Computed values

| formula | space group | case | functional | computed band gap [eV] |
|---|---|---|---|---|
| tetragonal ThOs2B2 (thorium osmium boride) | I4/mmm, #139 | - | r2SCAN | 0.00 |
| tetragonal CaIr2Ge2 (calcium iridium germanide) | I4/mmm, #139 | - | r2SCAN | 0.00 |
| K2NaLiBe2F8 | P-3m1 | - | GW (G0W0 from r²SCAN) | 12.12 |
| orthorhombic Hf(SeO3)2 | Pnnm, #58 | - | HSE06 | 5.68 |
| cubic Lu2Sn2O7 (lutetium tin oxide) | Fd-3m, #227 | - | r²SCANh | 4.38 |
| orthorhombic CaFeO3 | - | - | HSE06 | 0.31 |
| trigonal Cs2H17 (cesium hydride) | P3, #143 | start: HSE06 | GW (G0W0 from HSE06) | 5.73 |
| tetragonal YFe4P2 (yttrium iron phosphide) | P42/mnm, #136 | - | r2SCAN | 0.00 |
| Pt6Be2Al7 | P-3m1 | - | r2SCAN | 0.00 |
| tetragonal Sr2RuH4 (strontium ruthenium hydride) | I4/mmm, #139 | - | r²SCANh | 0.35 |
| monoclinic OsSbTe | P21/c, #14 | - | HSE06 | 1.65 |
| ScF3 | P-3m1 | - | HSE06 | 8.16 |